Computed values

amorphous titanium-oxygen (33.3 at.% Ti and 66.7 at.% O), Oᵢ defect, mean over sites / HSE06 (remark: this method failed its lab check; a learned potential made the glass) / effective Hubbard U in charge state 0: 0.97 eV / effective Hubbard U in charge state -1: -1.44 eV
amorphous zirconium-oxygen (33.3 at.% Zr and 66.7 at.% O), Ag_Zr defect, mean over sites / HSE06 (remark: this method failed its lab check; a learned potential made the glass) / effective Hubbard U in charge state -2: 0.40 eV
amorphous aluminum-nitrogen (50 at.% Al and 50 at.% N), Ta_Al defect, mean over sites / HSE06 (remark: this method failed its lab check in oxides; a learned potential made the glass; only 3 of 6 sites gave a value) / effective Hubbard U in charge state 0: 0.72 eV
amorphous Y2O3, Ge on Y's site, mean over sites / HSE06 (remark: this method failed its lab check; a learned potential made the glass) / effective Hubbard U in charge state 0: -1.64 eV
amorphous tantalum-oxygen (28.6 at.% Ta and 71.4 at.% O), Va_O defect, mean over sites / HSE06 (remark: this method failed its lab check; a learned potential made the glass) / effective Hubbard U in charge state +1: -0.15 eV / effective Hubbard U in charge state 0: 0.51 eV / effective Hubbard U in charge state -1: -0.12 eV
amorphous InGaZnO4, interstitial Ru, mean over sites / HSE06 (remark: this method failed its lab check; a learned potential made the glass) / effective Hubbard U in charge state +2: 1.01 eV
amorphous ZnSnO3, O vacancy, mean over sites / HSE06 (remark: this method failed its lab check; a learned potential made the glass) / effective Hubbard U in charge state +1: -0.53 eV
amorphous hafnium-silicon-oxygen (16.7 at.% Hf, 16.7 at.% Si and 66.7 at.% O), Co_Si defect, mean over sites / HSE06 (remark: this method failed its lab check; a learned potential made the glass; only 3 of 6 sites gave a value) / effective Hubbard U in charge state 0: 1.65 eV
amorphous aluminum-silicon-oxygen (25 at.% Al, 12.5 at.% Si and 62.5 at.% O), Hᵢ defect, mean over sites / HSE06 (remark: this method failed its lab check; a learned potential made the glass; HSE06 spreads holes too much in silica) / effective Hubbard U in charge state 0: -2.88 eV
amorphous Al2O3, Al vacancy, mean over sites / HSE06 (remark: this method failed its lab check; a learned potential made the glass) / effective Hubbard U in charge state -2: 0.14 eV
amorphous Si3N4, In on Si's site, mean over sites / HSE06 (remark: this method failed its lab check in oxides; a learned potential made the glass; only 2 of 6 sites gave a value) / effective Hubbard U in charge state -2: -0.50 eV
amorphous Si2N2O, As on O's site, mean over sites / HSE06 (remark: this method failed its lab check in oxides; a learned potential made the glass) / effective Hubbard U in charge state 0: 0.69 eV
amorphous aluminum-nitrogen-oxygen (42.9 at.% Al, 14.3 at.% N and 42.9 at.% O), Au_Al defect, mean over sites / HSE06 (remark: this method failed its lab check in oxides; a learned potential made the glass) / effective Hubbard U in charge state -1: 0.12 eV
amorphous lanthanum-aluminum-oxygen (20 at.% La, 20 at.% Al and 60 at.% O), Ge_La defect, mean over sites / HSE06 (remark: this method failed its lab check; a learned potential made the glass) / effective Hubbard U in charge state 0: -1.31 eV
amorphous hafnium-oxygen (33.3 at.% Hf and 66.7 at.% O), P_O defect, mean over sites / HSE06 (remark: this method failed its lab check; a learned potential made the glass) / effective Hubbard U in charge state 0: -1.10 eV
amorphous HfAl2O5, interstitial H, mean over sites / HSE06 (remark: this method failed its lab check; a learned potential made the glass; only 4 of 12 sites gave a value) / effective Hubbard U in charge state 0: -3.13 eV